First-principles data

Compound; Space group; System; Theory; Remark; Result
HgZnSeTe; Cm, no. 8; -; Stillinger-Weber (force field); -; volume 27.6 Å³ per atom
PbHgS2; R3m, no. 160; Au substituting for Hg, 1 of 7 replaced; r2SCAN+rVV10; -; "computed widest gap near the Fermi level 0.719 eV; computed gap between filled and empty levels 0.000 eV"
TiSi2-type titanium digermanide(100) surface; -; slab thickness = 11.2 Å; DFT (r2SCAN); -; density of states within about 0.2 eV of the Fermi level 0.585 states/eV per atom
IrCoNiSi6(11-20) surface; P3m1, no. 156; slab thickness = 5.8 Å; DFT (PBEsol); -; computed band gap 0.00 eV
Pb4SOSeTe; P2/m, no. 10; -; MACE-MPA-0 (machine-learned potential); -; "shear modulus (Hill average) 15.30 GPa; Young's modulus (Hill average) 40.16 GPa; highest zone-centre vibration of the computed cell 298.5 cm⁻¹; Poisson's ratio (Hill average) 0.312; longitudinal speed of sound in a polycrystal 2.656 km/s; transverse speed of sound in a polycrystal 1.388 km/s"
LuSc2N3; P-3m1; -; DFT (PBEsol); -; volume 11.8 Å³ per atom
Hg2ZnTe3; -; (010) surface slab, parent-cubic {110} orientation, with a thickness of about 13 Å; DFT (PBEsol); -; electron affinity 4.11 eV
CoNi2Si6(100) surface; I4/mmm, no. 139; slab thickness = 5.7 Å; DFT (PBE); -; work function 4.92 eV
Zr2Au(100) surface; I4/mmm, no. 139; slab thickness = 8.3 Å; DFT (r2SCAN); -; surface energy 1.91 J/m²
SnMoS2Se2; Cm, no. 8; 2D sheet, layer count 2; DFT (r2SCAN); -; work function 5.66 eV
L12 MgAg3(111) surface; -; slab thickness = 7.1 Å; DFT (LDA); doubtful; density of states within about 0.2 eV of the Fermi level 0.410 states/eV per atom
TiVO4(010) surface; Pmn21, no. 31; slab thickness = 11.1 Å; DFT (PBE); -; work function 4.90 eV